## Ta4Rh2C (Fd-3m)
DFT-r2SCAN results
magnetization M: 0.00 Bohr magnetons per atom

## TbCu₃FeTi₃O₁₂ (R3̄, rhombohedral)
r²SCAN+U results
crystallographic density D_x: 6.05 g/cc
energy relative to competing phases: 14 meV atom⁻¹

## Zr₅Si₄O₂S₄ (I4mm, tetragonal)
DFT-r2SCAN results
incompressibility: 143 GPa

## CuMgV₂O₇ (P2/c, monoclinic)
r²SCAN+U results
highest zone-centre vibrational wavenumber excluding the longitudinal-optical (LO) shift: 1003 1/cm
ratio of strongest-line to total infrared intensity (I_max/I_tot): 25 %
maximum IR mode intensity: 2838 km/mol per formula unit
volume-normalized sum of all IR mode intensities: 83.85 km/mol per Å³
frequency ω of the phonon with the highest infrared intensity: 698 1/cm

## CuInO2 (R-3m), temperature: 300, mass of: Cu, mass: 16.0
Boltzmann equation in PET-MAD, on a structure that the potential relaxed and DFT didn't, with Cu's mass set to 16 results
wave-like tunneling fraction of κ_L at room temperature from the Boltzmann transport equation with a machine learning potential and one element's atomic mass altered: 0.72 %
proportion of heat-carrying phonon scattering due to 4-phonon interactions at room temperature (Peierls-Boltzmann equation, machine-learning force field, one element assigned a different mass): 6.1 %
phonon MFP at 50% κ_L accumulation at room temperature from the MLIP-based BTE with the atomic mass of one element modified: 108.7 nm
a-axis phonon thermal conductivity κ_ph at room temperature (Boltzmann transport, machine-learned force field, one element's mass artificially changed): 17.78 W/m·K
b-axis lattice thermal conductivity κ_lat at room temperature with mass substitution on one element (machine-learned interatomic potential, phonon BTE): 17.78 W/m·K
lattice thermal conductivity along the c axis at room temperature (BTE, machine-learning potential) with the atomic mass of one element changed: 24.27 W/m·K

## ZnS (zinc(II) sulfide) (Pa3̄, cubic)
DFT-HSE06 results
calculated direct band gap: 2.31 eV
crystallographic density D_x: 4.38 g/cc
energy relative to competing phases: 157 meV atom⁻¹
experiment: ZnS (phase not stated): density 4.09 g/cm³ (Irtran 2); ZnS (sphalerite, F-43m): band gap 3.7 eV (0 K)

## stranskiite (CuZn₂(AsO₄)₂)
r²SCAN+U results
E_f: -1.49 eV atom⁻¹

## LiGe (I4₁/amd, tetragonal)
DFT-r2SCAN results
magnetization M: 0.00 Bohr magnetons per atom

## VMnFe₆ (P4/mmm, tetragonal)
DFT-r2SCAN results
highest magnetic moment on any atom: 3.32 Bohr magnetons
spontaneous magnetization: 1.96 T
magnitude of the spin polarization at the Fermi level: 41 %

## MgBe₄Te₄S (R3m, rhombohedral)
r²SCAN+rVV10 results
incompressibility: 60 GPa

## Cu4Mg2HfTiO8 (C2)
r²SCAN with independent particles and HSE06's gap, where absorption reaches 1 per μm results
remark: by direct transitions alone, 0.06 eV above the indirect gap
E(α = 1 μm⁻¹): 3.05 eV

## Sc₆HfTa₂C₆N₃ (P3̄1m, trigonal), gap: HSE06, wavelength: 248, period: 100, width: 27, height: 150
r²SCAN, with independent particles results
n (film, λ = 248 nm): 2.72
film k at 248 nm: 1.62

## Hg3TeI4 (Cc)
r²SCAN+rVV10 results
incompressibility: 10 GPa

## YScO₃ (yttrium scandate) (Ibca, orthorhombic)
DFT-HSE06 results
calculated direct band gap: 5.64 eV

## NaLi₂Ba₃Ag₂Po₂Te₆ (Cmm2, orthorhombic)
r²SCAN+rVV10 results
magnetization M: 0.00 Bohr magnetons per atom

## tetragonal rutile stannic oxide
HSE06, on the structure from r²SCAN, of the electrons alone, at long wavelengths results
HSE06 refractive index: 1.979
HSE06-calculated refractive-index anisotropy Δn: 0.094
experiment: refractive index 2 (rutile, approximate), size of the birefringence 0.096 (cassiterite (tetragonal))

## ZnSb2 (P41212)
r²SCAN+rVV10 results
crystallographic density D_x: 5.58 g/cc
energy relative to competing phases: 10 meV atom⁻¹
crystal binding energy relative to isolated atoms: 2.47 eV atom⁻¹

## PF₃ (trifluorophosphine) (P2₁3, cubic)
the Bethe-Salpeter equation for an X-ray absorption spectrum (on r²SCAN's bands) results
Bethe–Salpeter P 1s photoabsorption cross section at the lowest-energy peak: 1.24 Mb

## (221)-oriented Ta₃Sb surface (Pm3̄n, cubic)
DFT-r2SCAN results
surface energy: 2.14 J/m2

## α-GeTe (R3m)
HSE06 with spin-orbit coupling results
HSE06+SOC band gap indirectness (E_dir − E_g): 0.30 eV
valley splitting Δ_v of the valence band edge at the HSE06 level: 190 meV
HSE06 Rashba fraction of the CBM spin texture: 79 %

## Tl₂Ta₂Si₃O₁₂ (P2₁3, cubic)
DFT-r2SCAN results
cell volume per atom: 13.9 Å^3/atom

## SnWMo2O8 (P-1)
DFT-HSE06 results
calculated direct band gap: 0.64 eV

## ScHf₄MoTc₂O (P4/mmm, tetragonal), spin-orbit: if heavy
Eliashberg theory (on r²SCAN's linear response, with PBEsol's spin-orbit correction) results
r2SCAN superconducting transition temperature from isotropic Eliashberg theory including any spin-orbit correction: 4.2 K
anisotropic Eliashberg T_c (r2SCAN, with any spin-orbit correction): 4.9 K
electron-phonon coupling constant λ: 0.68
Allen–Dynes logarithmic average frequency: 15.7 meV
Sommerfeld constant from r2SCAN with any spin-orbit coupling correction included: 26.57 mJ/(mol K²)
London magnetic penetration depth of the defect-free crystal (r2SCAN plus any SOC correction): 59 nm

## CaCo₆O₁₂ (P1̄, triclinic), temperature: 300
Boltzmann equation in the hybrid HSE06 results
remark: without scattering by spins
HSE06-BTE ⟨κ_l⟩ at room temperature: 30.57 W/m·K
lattice contribution to the thermal conductivity at room temperature, minimized over direction (Boltzmann equation, HSE06 hybrid functional): 3.58 W/m·K
lattice thermal conductivity anisotropy ratio κ_max/κ_min at room temperature (BTE, HSE06): 13.10